Simulation summary

| compound | space group | case | method | remark | substitution energy [eV] |
|---|---|---|---|---|---|
| W | - | zirconium substitutional, 1 in every 32 substituted | r2SCAN meta-GGA | doubtful | 0.0 |
| FeGe2 | I4/mcm | iron-site indium, 1 in every 8 substituted | r2SCAN meta-GGA | - | 1.9 |
| Nb5Te4 | I4/m | Ga substituting for Nb (12-fold site), 1 in 25 | DFT-LDA | doubtful: it includes the strain energy of another functional's geometry | 2.4 |
| Zn2YBaGe2 | P63/mmc | zinc-site aluminum, 1 in every 12 substituted | HSE06 hybrid DFT | doubtful: it includes the strain energy of another functional's geometry | -0.1 |